DFT results

* an O vacancy in amorphous In-Ga-Zn oxide (In:Ga:Zn = 2:1:3), mean over samples: r2SCAN + transition-state theory (remark: a learned potential made the glass; not checked against measurements) log10 of the defect diffusion coefficient in cm²/s at 100 °C, with the Fermi level at the CBM and trapping at charge 0 -19.2, log10 of the defect diffusion coefficient in cm²/s at 200 °C, with the Fermi level at the CBM and trapping at charge 0 -15.4, log10 of the defect diffusion coefficient in cm²/s at 300 °C, with the Fermi level at the CBM and trapping at charge 0 -12.9, log10 of the defect diffusion coefficient in cm²/s at 400 °C, with the Fermi level at the CBM and trapping at charge 0 -11.2
* Si-O bond breaking by aqueous F⁻/NH<sub>4</sub>⁺ etchant in the Si(CH<sub>3</sub>)(OH)<sub>2</sub>-OSiH<sub>3</sub> cluster model of low-k carbon-doped oxide, associative mechanism, 3 additional explicit waters, preformed etchant complex at 1 mol/L: PBE0-D3(BJ)/SMD//B3LYP-D4 (remark: this method missed its lab check) relative Gibbs energy of the pre-reactive complex (25 °C, separated reactants as zero) 8.1 kJ/mol, ΔG<sub>TS1</sub> relative to the sum of the isolated reactants (Si–F bond making, T = 25 °C) 53.3 kJ/mol, Gibbs energy of the addition intermediate at 25 °C measured from the isolated reactants 41.8 kJ/mol, ΔG‡(TS2) with respect to the separated reactants for Si–O bond scission at 25 °C 65.6 kJ/mol, ΔG<sub>PC</sub> relative to isolated reactants (T = 25 °C) 20.6 kJ/mol
* diamond cubic Si (#227), As interstitial, using elemental reference phases for the atomic chemical potentials: r2SCAN with HSE06 band edges (remark: a lower state may be missing; not checked against measurements) defect formation energy at mid-gap 4.03 eV, stable charge state q at midgap E<sub>F</sub> 0.00 e
* m-HfO<sub>2</sub>, Hf-site Co, charge -2, spin 3/2, about C1 symmetry, nucleus: O with 2 Hf at 1.97 to 2.06 Å and 1 Co at 2.06 Å, 2.06 Å from the atom with the most spin: HSE06 p-orbital spin population in the atom's PAW sphere 0.030 electrons
* clean Ru(0001) surface, bis(ethylcyclopentadienyl)ruthenium adsorbed on a full inhibitor layer of (dimethylamino)trimethylsilane (bound by SiMe3(NMe2) → SiC5H14N* + ½ H2; 1.9 per nm²), less one molecule per cell,, supercell area of 1.57 nm²: transition-state theory on r2SCAN+rVV10 (remark: not checked against measurements; with estimated vibrations) Arrhenius E<sub>a</sub> for molecular desorption at 250 °C 1.21 eV, log₁₀ of the Arrhenius prefactor for desorption of the intact molecule, in s⁻¹, at 250 °C 18.5, log10 of the rate constant for non-dissociative desorption in s⁻¹ at 150 °C 4.1, log10 of the rate constant for non-dissociative desorption in s⁻¹ at 250 °C 6.9, log10 of the rate constant for non-dissociative desorption in s⁻¹ at 350 °C 8.7
* SiI<sub>2</sub>* on Co/Si-terminated CoSi<sub>2</sub>(110): rev-vdW-DF2 (remark: this method missed its lab check on binding energies; an adsorbate has partly split) harmonic free energy of adsorption at 10 Pa and 200 °C -1.33 eV, harmonic free energy of adsorption at 10 Pa and 300 °C -1.06 eV, harmonic free energy of adsorption at 10 Pa and 400 °C -0.80 eV
* prereactive complex in the gas-phase abstraction reaction of ZrCl<sub>4</sub> with SiH<sub>3</sub> forming ZrCl<sub>3</sub> and SiH<sub>3</sub>Cl, multiplicity = 2: PBE0-D3(BJ)//ωB97X-D3(BJ) (remark: not checked against measurements) enthalpy relative to the separated reactants at 298 K -28.2 kJ/mol
* H-free amorphous silicon oxycarbide with 9 at.% C (Si<sub>42</sub>C<sub>10</sub>O<sub>64</sub> model), reaction Si-C + HF → Si-F + H-C of one molecule with one Si-C bond, one typical bond, r(Si–C) = 1.89 Å, CN(attacked Si) = 3 O + 1 C, CN(leaving C) = 4 Si, θ at C = 107°, 114°, 117° relative to the bond: rev-vdW-DF2 on r2SCAN+rVV10 geometries (remark: barely checked against measurements; the glass is a bond-switching model; probably about 0.2 eV too low, to judge by coupled cluster on molecules) TS energy (relative to the isolated molecule and bare glass) 1.98 eV, E<sub>TS</sub> − E(lowest state of the molecule beside the bond) 2.26 eV